{"compound": "a-InGaZnO4 cooled at a rate of 3 × 10¹² K/s", "system": "O atom (bonded to 1 In, 2 Ga and 1 Zn; to 1 In and 2 Ga without the defect; 2.80 Å from the defect) at an O vacancy holding one H (charge +1; as H on metal; the missing O was bonded to 2 Ga and 2 Zn; nearest metals Zn at 1.6 Å, Zn at 2.2 Å, Ga at 2.3 Å, Ga at 2.6 Å and Ga at 3.5 Å)", "method": "r2SCAN", "remark": "not checked against measurements; a learned potential made the glass; without the cell's charged background, about 0.2 eV higher per unit of positive charge; with the core hole its sign may differ", "initial-state O 1s binding-energy shift (relative to its element's mean in the defect-free film) [eV]": -0.15, "initial-state O 1s binding-energy shift (relative to the same atom without the defect) [eV]": 0.18}